Calculated properties

Task: estimate the DFT (r2SCAN) result for Rb2TaNbO6 (Ima2) (temperature: 300).
Answer: lattice thermal conductivity along the most conductive direction at 300 K (BTE, r2SCAN) 2.09 W m-1 K-1, directionally averaged lattice thermal conductivity κl at 300 K for a monoisotopic composition (Peierls–Boltzmann equation, r2SCAN) 1.99 W m-1 K-1, τ_4ph⁻¹/τ_tot⁻¹ for heat-carrying modes (r2SCAN-BTE, T = 300 K) 18 % and MFP below which phonons contribute 50% of κ_lat at 300 K (r²SCAN, BTE) 3.6 nm